First-principles data

OH adsorption complex on O-terminated TiN(111), with the O overlayer continuing the N sublattice at 1 ML and one third of its atoms bonded to H, coverage 1.08 per nm², reacted: split into O (on Ti) and OH2 (with OH from the surface, unbound), 1 O-H bond opened; vdW-DF2 (remark: not checked against measurements; an idealized termination; other products may be lower); E_ads for reactive adsorption from the gas phase (negative if exothermic): -3.62 eV
interstitial F in amorphous In-Ga-Zn oxide (In:Ga:Zn = 2:1:1), at a site where it rests at charge -1 as a fluoride ion, with F bonded to Ga at 2.03 Å, In at 2.31 Å, Zn at 2.32 Å, Fermi level at the conduction band minimum, against ½F2; HISS (remark: a learned potential made the glass; not checked against measurements; one site in one model); E_f (q = -1): -3.25 eV
one Sr atom on suspended single-layer 1H-MoS₂ with two vertically aligned S vacancies, one per face; HSE06+rVV10 on r2SCAN+rVV10 geometries (remark: not checked against measurements); cross-layer diffusion barrier starting at the landing site: 6.26 eV
gaseous IrFCl3, name: trichlorofluoroiridium; ωB97M-V//ωB97X-D3(BJ) (remark: not checked against measurements); adiabatic IP: 10.03 eV; electron affinity at the fixed neutral geometry: 4.49 eV; electron affinity E(optimized neutral) − E(optimized anion): 4.70 eV; vertical electron detachment energy of the anion: 4.86 eV
4H-carborundum, complex of a P-on-Si substitution and an interstitial N atom, 4H polytype, charge 0, Cs symmetry, atom: the defect's N, with 1 C, 1 P and 1 Si as neighbours; r2SCAN; highest local vibrational mode (LVM) frequency with only this atom allowed to move: 1192 cm⁻¹; Einstein wavenumber along the intermediate principal axis (all other atoms fixed): 706 cm⁻¹; lowest principal Einstein frequency of the atom with the rest of the lattice held fixed: 289 cm⁻¹
gaseous RuCl2Br2⁺, doublet, cation of: dibromodichlororuthenium; ωB97M-V//ωB97X-D3(BJ); ΔEel(doublet → quartet): 0.30 eV
Al3Sc [Pm-3m], free-standing 1.55 nm diameter [110] nanowire, 64 atoms per repeat, as Al48Sc16; r2SCAN (remark: not checked against measurements); energy per atom relative to the bulk crystal at 0 K: 0.419 eV atom⁻¹; (E − E_bulk)/A at 0 K (A the nominal surface area): 1.52 J/m²
alpha-aluminium oxide, complex of a Si-on-Al substitution and an interstitial H atom, charge -1, spin 1/2, about C3 symmetry, nucleus: Si with 1 H at 1.41 Å and 3 O at 1.80 Å, part of the defect and with the most spin; DD-PBE0 on HSE06 geometries (remark: the isotropic part lacks core polarization); isotropic hyperfine constant a(²⁹Si): -2194 MHz; ²⁹Si anisotropic hyperfine parameter b (with A∥ = a + 2b): -54.9 MHz